Computed values

According to PBEsol, Rb₄Li₂BiSb (Amm2) (remark: doubtful) has a static dielectric constant of 12.2.
According to PBEsol, KAlSbH (R3m) (+1% biaxial strain in the (0001) plane) has a static dielectric constant of 10.4.
According to r2SCAN, cubic perovskite CsMgCl₃ has a static dielectric constant of 8.2.
At the PBEsol level, Ti₄Pt₄In₂BiSb (I-4) (+3% strain applied along the [110] axis) (remark: doubtful) shows a static dielectric constant of 28.4.
According to PBEsol, InGa₆P₇ (I-4m2) has a static dielectric constant of 13.0.
At the r2SCAN level, K₂TaNbO₆ (Imm2) ((010) biaxial strain, ε = +1%) shows a static dielectric constant of 59.1. In experiments on KTa0.50Nb0.50O3 (alloy), the static permittivity is 290 (at 12.5 GHz, 350 nm film on R-plane sapphire, resonant cavity).
At the r2SCAN+D4 level, ZnAlBO₄ (I-4) ((001) biaxial strain, ε_∥ = +1.6%, ε_⊥ = 0) shows a static dielectric constant of 7.0.
According to r2SCAN+D3(BJ)-ATM, Cs₃RbTe₂ (P-4m2) (at 0.5 gigapascals) has a static dielectric constant of 5.5.
At the PBEsol level, PbFCl-type BaFCl (+1.2% shear, axes [001] and [110]) shows a static dielectric constant of 9.0.
According to r2SCAN, Ca₂AlNbO₆ (I4/m) has a static dielectric constant of 28.6. Measurements on Ca(Al0.5Nb0.5)O3 (alloy, perovskite, P21/c) find a static permittivity of 25 (ceramic, microwave frequency).
According to r2SCAN, Li2InGaSe4 (I-4) (at 3 GPa) has a static dielectric constant of 8.0.
At the PBEsol level, layered hexagonal MgMoN₂ (+2.25% shear, axes [0001] and [11-20]) shows a static dielectric constant of 15.5.
According to PBEsol, BaSb2Al2O7 (R32) (+2.4% uniaxial strain along [11-20]) has a static dielectric constant of 9.4.
At the PBEsol level, Ba₃Hf₂O₇ (I4/mmm) ((100) biaxial strain, ε = -1.5%) shows a static dielectric constant of 36.6.
At the r2SCAN level, Ba₂MgS₂BrCl (I4mm) shows a static dielectric constant of 14.1.
At the PBEsol level, Na₇BiO₆ (R3) shows a static dielectric constant of 9.5.